crystal  space group  case  method  remark  result
gas-phase dissociation P(OMe) → P + OCH3  -  -  ωB97M-V//ωB97X-D3(BJ)  not checked against measurements  bond dissociation energy at 0 K 3.31 eV
isolated Ru_ad on Cu(111) (biaxial tension, ε = 3%)  -  -  r²SCAN+rVV10  -  d_TS(ad–Cu), shortest, lowest-barrier hop 2.39 angstrom; height h at the TS of the most favorable hop, above the top atom of the clean surface 1.80 angstrom; Bader charge at the saddle point of the lowest-barrier hop 0.06 e; unsigned Hirshfeld spin moment of the adatom in the transition state for the easiest hop 2.58 μ_B
gaseous CCl2  -  name: dichloromethylene  ωB97M-V without VV10//ωB97X-D3(BJ)  -  μ_tot 1.15 D; mean static electronic polarisability 6.50 Å^3
tetragonal P4mm BaTiO₃(001) ferroelectric capacitor with Cr(001) electrodes under short-circuit boundary conditions  -  17 cation layers, TiO₂-terminated, bcc Cr strained to match the film, abrupt interfaces, single domain  RPBE on r²SCAN+rVV10 geometries  not checked against measurements; sensitive to spin; carriers spilled into the film in r2SCAN+rVV10, so barriers and fields reflect a pinned band edge, not the interface  out-of-plane electric field in the film (negative when opposite to the polarization) -1.9 MV/cm
reaction Cu(C2H4)* → Cu* + C2H4* on Al-terminated θ-CuAl2(001)  -  -  harmonic transition-state theory on RPBE//rev-vdW-DF2  the surface itself rearranges  log10 of the reverse reaction rate per site in s⁻¹ at unit coverages and 300 °C 10.4
Si(001)-(2×1) with no spectator adsorbates around the reaction site  -  reaction Cl* + H* → HCl(g) (recombinative desorption) at neighbouring atoms of two dimers in one row (Ge-Cl and Ge-H), A = 2.36 nm² per surface cell  HSE06-D3(BJ)//r²SCAN+rVV10  r2SCAN+rVV10 missed its lab check on barriers; a state with two lone dangling bonds may have a lower, spin-polarized form  activation energy barrier (E_a) 1.37 eV; E_b,rev referenced to the adsorbed products 0.02 eV; overall reaction barrier, maximum energy rise from any state to a subsequent state, including product desorption 1.77 eV
Ce-substituted HfO₂ with the tetragonal P42/nmc structure and an Ce cation fraction of 37.5%  -  fully relaxed Hf₂₀Ce₁₂O₆₄ supercell, one special quasi-random structure  r²SCAN+rVV10  not checked against measurements; the tetragonal cell is distorted, and is tetragonal only on average  Hill-averaged bulk modulus 192 GPa; shear modulus (Voigt–Reuss–Hill average) 74 GPa
NbCl₅⁻ + H₂O channel of dissociative attachment to NbCl₅(OH₂) in the gas phase  -  -  ωB97M-V//ωB97X-D3(BJ)  not checked against measurements  thermodynamic threshold (T = 0 K) -2.76 eV
vacuum-separated HfO₂ (111) slab containing 5 cation planes and constructed from the non-centrosymmetric orthorhombic structure (space group Pca2_1)  -  P along [001], double-sided H₂O adsorption (2 per face) with 1 H⁺ removed at P+ and re-adsorbed at P−, all per 45 Å² cell  r²SCAN+rVV10  not checked against measurements  effective co-ordination number of cation layer 1, counting inwards from the face with positive bound polarisation charge 6.6; effective co-ordination number of cation layer 2, counting inwards from the face with positive bound polarisation charge 6.8; effective co-ordination number of cation layer 3, counting inwards from the face with positive bound polarisation charge 6.8; effective co-ordination number of cation layer 4, counting inwards from the face with positive bound polarisation charge 6.8; effective co-ordination number of cation layer 5, counting inwards from the face with positive bound polarisation charge 6.5
pristine p(2×2)-reconstructed Si(100) with buckled dimers  -  F atom (bonded to Si of the surface; F-surface Si 1.58 Å; one of 2 alike) of reacted NF3 (split into N (on Si) and 3 × F (on Si)), surface coverage 0.85 nm⁻²  PBEsol ΔSCF on r²SCAN+rVV10 geometries  not checked against measurements; other products may be lower  F 1s core-electron binding energy shift (ΔCEBE) relative to F bound to N in an isolated NF₃ molecule -3.60 eV
amorphous phase of In-Ga-Zn-O with 1:1:4 cation stoichiometry  -  Zn atom (bonded to 4 O; 3.23 Å from the defect) at interstitial H (charge +1; as a hydroxyl; nearest metals Ga at 2.5 Å, Zn at 2.5 Å, Zn at 2.6 Å, Zn at 2.7 Å and In at 2.8 Å)  HSE06 on r²SCAN geometries  such values missed their lab check; a learned potential made the glass  C_Q (e²qQ/h) of ⁶⁷Zn -21.6 MHz
unimolecular decomposition of TaO₂Cl(g) to TaOCl(g) and O(g)  -  -  B2GP-PLYP-D3(BJ)//ωB97X-D3(BJ)  not checked against measurements; a ground state's spin is unsure; lacks the spin-orbit correction  bond dissociation energy at 0 K 7.12 eV
individual Mn atom on a free-standing 1H-MoTe₂ membrane with a single-atom Mo vacancy  -  -  HSE06+rVV10 on r²SCAN+rVV10 geometries  not checked against measurements; a trap on the path costs more to leave; leaving the opening costs more  through-sheet diffusion barrier from where the atom lands 0.46 eV
the reaction Ru(Me-amd)2(CO)2* → Ru(Me-amd)(CO)2* + Me-amd* on Al-terminated RuAl(100)  -  Me-amd: N,N'-dimethylacetamidinate  optB88-vdW//rev-vdW-DF2  the same calculation in rev-vdW-DF2 missed its lab check; the saddle is mainly another motion than the bond's breaking  energy barrier for the surface reaction from the adsorbed initial state 0.98 eV; E_TS relative to the gas-phase reactant -1.45 eV
platinum  Fm3̄m  Pt-site Li at the energy barrier top for 1/6[112̄] shear on (111)  PBEsol on r²SCAN geometries  not checked against measurements  E_seg at the site nearest the fault plane, negative for binding 0.046 eV; ΔE_seg (most favorable site near the fault, negative = segregation favored) -0.046 eV
amorphous SiO₂ with 4.1 OH per 100 Å² of surface  -  reaction O-H* + RuO4 → O-RuO3(OH)* at a full inhibitor layer of methanesulfonic acid (bound by MeSO3H + OH* → CH3SO3* + H2O; 3.4 per nm²), A = 1.45 nm² per cell  r²SCAN+rVV10  not checked against measurements; one patch of a glass that a learned potential made; the slab has a lower form  saddle-point energy relative to the isolated reactants 1.43 eV; activation barrier from the adsorbed state 1.99 eV; ΔE_TS, inhibited minus uninhibited surface, each at its best site 0.80 eV; adsorbed-product state energy with respect to the isolated reactants 1.32 eV
hydroxylated m-ZrO₂(1̄11) with 4.5 bridging OH/nm²  -  reaction O-H* + HfI4 → O-HfI3* + HI, A = 1.33 nm² per cell  r²SCAN+rVV10  this method missed its lab check on barriers; a lower path may exist; includes a rearrangement of the surface; other bonds change too  activation barrier from the adsorbed state 1.22 eV
a-InGaZnO (In:Ga:Zn = 3:1:2) with one O atom replaced by F  -  at an O site with original In–O bond lengths of 2.09, 2.10 and 2.15 Å, E_F at the CBM, referenced to ½F₂ and ½O₂  HSE06  a learned potential made the glass; not checked against measurements; one site in one model  formation energy in charge state +1 -1.02 eV
the reaction Co(CH2CHCH2)(CO)* → Co(CO)* + CH2CHCH2* on Al/Co-terminated CoAl(110)  -  -  rev-vdW-DF2  this method puts whole depositions too far uphill  ΔE_r (each adsorbed species calculated separately) 0.25 eV
aqueous equilibrium [In(SO4)(H2O)5]⁺ + SO4²⁻ ⇌ [In(SO4)2(H2O)4]⁻ + H2O  -  ligand, in any protonation state: sulfate  PBE0-D3(BJ)/SMD//B3LYP-D4 with 12 explicit outer waters  the same calculation in ωB97M-V/SMD missed its lab check; the method's mean absolute error on like measurements is 2.2 log units  log₁₀ K_bind (25 °C) 1.6
InAs:Be (F-43m, N_Be = 2.8×10²⁰ cm⁻³, 1.56% of In sites)  -  periodically arranged neutral impurities, cell dimensions from r2SCAN+rVV10 for the undoped crystal, no spin-orbit interaction  r²SCAN  the same calculation in HSE06 missed its lab check  calculated host band gap change from the same number of free holes alone (jellium countercharge, no dopant atoms) 0.005 eV; blue shift of the absorption edge of the undoped host at the same hole concentration in jellium 0.252 eV; optical mass of the pristine host at the same hole density with compensating jellium 0.470 m_e; unscreened free-carrier plasma energy of the dopant-free host under p-type jellium doping to the same carrier concentration 0.903 eV
zinc-blende InP  F-43m  Sn on In's site, charge +1, no free-carrier scattering, 1e20 defects/cm³  HSE06 (partly with r²SCAN force constants) + T-matrix and Boltzmann transport  the same calculation in r2SCAN missed its lab check on dopants that give free carriers; the defect's scattering is probably a little low  lattice thermal conductivity at 300 K with defect scattering from force-constant changes only 59.0 W/mK
AlN₂Ti  I4₁/amd  vacancy-mediated tin diffusion, alloy with ordered site occupancy, diffusing atom at a N lattice site, forming a pair with a missing N atom  optB86b-vdW on r²SCAN geometries  the same calculation in r2SCAN missed its lab check  extrinsic diffusion activation energy (fixed vacancy concentration) 2.13 eV
4-atom Mn cluster on the bare GaN(101̄0) surface  -  best structure from the search, no reaction with the substrate  rev-vdW-DF2  the same calculation in r2SCAN+rVV10 missed its lab check; a much lower form may have been missed; the flat form isn't level  binding energy per atom relative to isolated adatoms (positive = bound) 0.38 eV; binding energy of one atom to the rest of the adsorbed cluster, relative to an isolated adatom (positive if bound) 0.99 eV; average energy per atom needed to remove all atoms of the cluster from the surface to vacuum as free atoms 2.71 eV; fragmentation energy into adsorbed clusters of 2 and 2 atoms 0.76 eV
the reaction AlBrCl3* → AlCl3* + Br* on Al-terminated Al3Ta(110)  -  -  harmonic transition-state theory on r²SCAN+rVV10//rev-vdW-DF2  the same calculation in rev-vdW-DF2 missed its lab check on barriers  log10 k_fwd (s⁻¹) at 200 °C 12.0; log10 k_fwd (s⁻¹) at 300 °C 12.0; log10 k_fwd (s⁻¹) at 400 °C 12.0; log10 of the reverse reaction rate per site in s⁻¹ at unit coverages and 300 °C 9.0
gaseous TaCl3Br  -  name: bromotrichlorotantalum  PBE0-D3(BJ)//ωB97X-D3(BJ)  not checked against measurements  vertical ionization energy 7.50 eV; adiabatic ionization energy 7.06 eV; vertical electron affinity (VEA) 1.64 eV
BSG (Si₃₀B₈O₇₂, B:Si = 4:15)  -  reaction B-O + NH3 → B-NH2 + H-O of one molecule with one B-O bond, in the pre-reaction complex at a representative 1.36 Å B–O bond, attacked B coordinated by 3 O, leaving O by 1 B and 1 Si at 143° to the bond  r²SCAN+rVV10  the glass is a bond-switching model  distance between the attacked B and the leaving O 1.43 angstrom; interatomic distance from the attacked B center to the N of the reacting molecule 1.65 angstrom; d(N_molecule–H_transferred) 1.02 angstrom; separation between the departing oxygen and the hydrogen being transferred 2.56 angstrom
amorphous phase of In-Ga-Zn-O with 1:3:6 cation stoichiometry  -  O atom (bonded to 4 Zn; 2.93 Å from the defect) at an O vacancy (charge 0; the missing O was bonded to 1 Ga and 2 Zn; nearest metals Zn at 1.6 Å, Ga at 1.6 Å, Zn at 2.2 Å, Zn at 2.6 Å and Ga at 3.3 Å)  LAK on r²SCAN geometries  such values missed their lab check; a learned potential made the glass  ¹⁷O quadrupole coupling C_Q (eQV_zz/h) 2.25 MHz
MoO(C2H5)Cl2 adsorbed on Mo(110)  -  -  rev-vdW-DF2  -  intramolecular Mo–H bond length of the adsorbed species 2.17 angstrom; largest Mo-Cl bond length inside the adsorbate 2.81 angstrom; intramolecular Mo–O bond length of the adsorbed species 2.14 angstrom
BiCl(OH)(H₂O)₄⁺ (aq)  -  pentagonal pyramidal, singlet  ωB97M-V/SMD//B3LYP-D4 with no outer waters  -  HOMO eigenvalue -10.377 eV; lowest virtual orbital energy ε_L (possibly a diffuse state) 0.531 eV; ΔG_solv (implicit solvent) -366.1 kJ mol⁻¹; dipole moment in the center-of-mass frame 12.94 D
gas-phase reaction Sc(OtBu)3 → Sc(OtBu)2 + OtBu  -  -  a collision-limit estimate on PBE0-D3(BJ)  not checked against measurements  log10(k∞,max/s⁻¹) at 200 °C -32.3; log10(k∞,max/s⁻¹) at 300 °C -23.3; log10(k∞,max/s⁻¹) at 400 °C -17.1
the gas-phase ion-pair formation e⁻ + AlMe2(OEt) → AlMe2⁺ + OEt⁻ + e⁻  -  -  B2GP-PLYP-D3(BJ)//ωB97X-D3(BJ)  not checked against measurements  thermodynamic threshold (T = 0 K) 9.50 eV